{"compound": "GaAl2PAs2", "space_group": "Imm2", "system": "(010) surface, 12.0 Å film", "method": "HSE06@PBE", "calculated minimum direct band gap [eV]": 2.319}
{"compound": "ordered Si₀.₅Sn₀.₅(110)", "space_group": "F4̄3m, #216", "system": "12.7 Å thick hydrogen-passivated film", "method": "HSE06@PBE", "calculated minimum direct band gap [eV]": 1.519}